Simulation summary

Ta$_2$Fe$_3$Ga intermetallic (P6$_3$/mmc, hexagonal), (10-10) slab, 12.5 Å film | DFT (r2SCAN) | surface energy: 2.98 J/m2
niobium chromium silicide Nb$_4$CrSi$_3$ (I4/mcm, tetragonal), (1 0 1) slab, 4.4 Å film | hybrid DFT (HSE06) (remark: doubtful: it includes the strain energy of another functional's geometry) | surface energy: 2.43 J/m2
potassium manganese vanadium fluoride KMnVF$_6$ (P312, trigonal), (11-20) slab, 5.5 Å film | r2SCAN+rVV10 (remark: doubtful: it includes the strain energy of another functional's geometry) | surface energy: 0.51 J/m2
RhAg$_3$Zn$_4$ intermetallic (P4/mmm, tetragonal), (1 1 0) slab, 10.8 Å film | DFT-PBEsol | surface energy: 1.29 J/m2
zirconium tantalum silicide Zr$_2$Ta$_3$Si$_4$ (P2$_1$/c, monoclinic), (0 1 0) slab, 10.2 Å film | vdW-DF3-opt1 (remark: doubtful: it includes the strain energy of another functional's geometry) | surface energy: 2.75 J/m2
calcium iridium phosphide CaIrP (P2$_1$3, cubic), (0 0 1) slab, 6.1 Å film | hybrid DFT (HSE06) (remark: doubtful: it includes the strain energy of another functional's geometry) | surface energy: 1.44 J/m2
MgLaPd$_2$Al intermetallic (P4/nmm, tetragonal), (1 0 0) slab, 6.4 Å film | DFT-PBEsol | surface energy: 1.19 J/m2
platinum aluminum germanide PtAl$_4$Ge (P4/mmm, tetragonal), (1 0 1) slab, 13.8 Å film | BLYP (remark: doubtful: it includes the strain energy of another functional's geometry) | surface energy: 0.60 J/m2
beryllium cadmium telluride BeCd$_4$Te$_5$ (Imm2, orthorhombic), (1 0 0) slab, 6.7 Å film | DFT-PBEsol | surface energy: 0.29 J/m2
Pt$_5$Pd$_4$ intermetallic (Immm, orthorhombic), (0 1 0) slab, 16.5 Å film | vdW-DF-cx (remark: doubtful: it includes the strain energy of another functional's geometry) | surface energy: 2.59 J/m2
thallium indium fluoride TlInF$_3$ (C2/m, monoclinic), (1 1 0) slab, 8.4 Å film | DFT-PBEsol | surface energy: 0.19 J/m2
Sc5Ru4In (P4/mmm), (101) surface, 6.3 Å film | r2SCAN+rVV10 | surface energy: 2.26 J/m2
Hf2Te3 (R-3), (11-20) surface, 10.3 Å film | r2SCAN+SOC (remark: doubtful: it includes the strain energy of another functional's geometry) | surface energy: 0.58 J/m2
(1 1 0) VGeO$_4$ surface (I4$_1$md, tetragonal), 6.6 Å film | hybrid DFT (HSE06) | surface energy: 0.99 J/m2
BaLaAl2Ge2 (P-3m1), (11-20) surface, 4.3 Å film | hybrid DFT (HSE06) (remark: doubtful: it includes the strain energy of another functional's geometry) | surface energy: 0.93 J/m2
calcium magnesium oxide Ca$_2$MgO$_3$ (P-3m1, trigonal), (11-20) slab, 6.5 Å film | DFT (r2SCAN) | surface energy: 1.57 J/m2
(11-20) Hf$_4$GeC$_2$Bi surface (P-6m2, hexagonal), 8.3 Å film | PET-OMAD-S (machine-learned potential) | surface energy: 1.97 J/m2
TaW$_5$ intermetallic (C2/m, monoclinic), (1 0 0) slab, 9.5 Å film | PET-MAD-S 1.6 (machine-learned potential) | surface energy: 4.16 J/m2
calcium nickel oxide CaNiO$_3$ (R-3c, rhombohedral), (11-20) slab, 5.3 Å film | DFT-PBEsol | surface energy: 0.83 J/m2
strontium tin sulfide SrSnS$_2$ (Pmn2$_1$, orthorhombic), (1 0 0) slab, 4.1 Å film | hybrid DFT (HSE06) (remark: doubtful: it includes the strain energy of another functional's geometry) | surface energy: 0.38 J/m2
FePt$_2$Ni$_6$ intermetallic (C2/m, monoclinic), (0 0 1) slab, 21.6 Å film | EAM (force field) | surface energy: 3.17 J/m2
IrRh$_3$ intermetallic (Pmmm, orthorhombic), (1 1 0) slab, 6.6 Å film | hybrid DFT (HSE06) (remark: doubtful: it includes the strain energy of another functional's geometry) | surface energy: 2.33 J/m2
magnesium copper phosphide MgCuP (P4/nmm, tetragonal), (0 0 1) slab, 12.2 Å film | LAK (remark: doubtful: it includes the strain energy of another functional's geometry) | surface energy: 0.75 J/m2
SrPtIn intermetallic (P2$_1$3, cubic), (0 0 1) slab, 14.0 Å film | DFT-PBEsol | surface energy: 0.82 J/m2
(1 0 0) Hf$_3$CSb surface (Cmcm, orthorhombic), 3.5 Å film | DFT (r2SCAN) | surface energy: 2.00 J/m2
(10-10) Nb$_3$CN$_2$ surface (P-62m, hexagonal), 4.4 Å film | DFT (r2SCAN) | surface energy: 2.91 J/m2
cobalt gallium germanide CoGaGe (P4/nmm, tetragonal), (1 0 0) slab, 9.8 Å film | DFT-PBEsol | surface energy: 1.27 J/m2
LuIrAl intermetallic (P-62m, hexagonal), (10-10) slab, 12.0 Å film | PET-OMat-S (machine-learned potential) | surface energy: 1.41 J/m2
CaY$_3$ intermetallic (P6$_3$/mmc, hexagonal), (10-11) slab, 8.5 Å film | DFT-PBEsol | surface energy: 1.01 J/m2
Ti$_2$Mo$_3$ intermetallic (C2/m, monoclinic), (1 0 0) slab, 19.0 Å film | DFT-PBEsol | surface energy: 2.47 J/m2
Mg6InGa5 (C2/m), (010) surface, 12.9 Å film | DFT (r2SCAN) | surface energy: 0.73 J/m2
(0 1 0) Sc$_6$As$_2$S surface (C2/m, monoclinic), 5.6 Å film | DFT (r2SCAN) | surface energy: 1.45 J/m2